HSE06 on r²SCAN+rVV10 geometries predicts that a stack of WSe2, MoSe2 and WSe2 (bottom to top) in AbA CaC AbA stacking (sites lettered from the bottom, anions in capitals, strained to a common lattice) (remark: not checked against measurements) has a wavefunction weight on layer 2 from the bottom at the conduction band edge E_c of 100 % and a wavefunction weight on layer 3 from the bottom at the conduction band edge E_c of 0.00 %. HSE06 on r²SCAN+rVV10 geometries predicts that the AbA BcB AbA polytype of 3-layer MoS2 (site letters run upward through the stack, cations lowercase and anions uppercase) (remark: not checked against measurements) has a wavefunction weight on layer 2 from the bottom at the conduction band edge E_c of 0.00 % and a wavefunction weight on layer 3 from the bottom at the conduction band edge E_c of 50 %. r²SCAN+rVV10 gives a stack of MoS2, MoS2 and WS2 (bottom to top) in AbA CaC BcB stacking (sites lettered from the bottom, anions in capitals, strained to a common lattice) (remark: not checked against measurements) a wavefunction weight on layer 2 from the bottom at the conduction band edge E_c of 100 % and a wavefunction weight on layer 3 from the bottom at the conduction band edge E_c of 0.00 %. HSE06 on r²SCAN+rVV10 geometries predicts that a stack of α-In2Se3-type In2S3 (fourfold side down), α-In2Se3-type In2S3 (fourfold side down) and α-In2Se3-type In2S3 (fourfold side up) (bottom to top) in AbBcA BcCaB CbAaC stacking (site letters run upward through the stack, cations lowercase and anions uppercase) (remark: not checked against measurements) has a wavefunction weight on layer 2 from the bottom at the conduction band edge E_c of 3 % and a wavefunction weight on layer 3 from the bottom at the conduction band edge E_c of 0.00 %. HSE06 on r²SCAN+rVV10 geometries predicts that a 3-layer stack of InSe in AbbA BccB CaaC stacking (sites lettered from the bottom, anions in capitals) (remark: not checked against measurements) has a wavefunction weight on layer 2 from the bottom at the conduction band edge E_c of 41 % and a wavefunction weight on layer 3 from the bottom at the conduction band edge E_c of 31 %. rev-vdW-DF2 with spin-orbit coupling gives a stack of α-In2Se3-type Ga2Se3 (fourfold side down), α-In2Se3-type Ga2Se3 (fourfold side down) and α-In2Se3-type Ga2Se3 (fourfold side up) (bottom to top) in AbBcA BcCaB CbAaC stacking (sites lettered from the bottom, anions in capitals) (remark: not checked against measurements; rough, as the gap is nearly or fully closed) a wavefunction weight on layer 2 from the bottom at the conduction band edge E_c of 12 % and a wavefunction weight on layer 3 from the bottom at the conduction band edge E_c of 3 %. rev-vdW-DF2 with spin-orbit coupling predicts that the AbA-CaC-AbA polytype of 3-layer WSe2 (site letters run upward through the stack, cations lowercase and anions uppercase) (remark: not checked against measurements) has a wavefunction weight on layer 2 from the bottom at the conduction band edge E_c of 55 % and a wavefunction weight on layer 3 from the bottom at the conduction band edge E_c of 22 %. r²SCAN+rVV10 gives the AbA-CaC-AbA polytype of 3-layer WS2 (site letters run upward through the stack, cations lowercase and anions uppercase) (remark: not checked against measurements) a wavefunction weight on layer 2 from the bottom at the conduction band edge E_c of 100 % and a wavefunction weight on layer 3 from the bottom at the conduction band edge E_c of 0.00 %.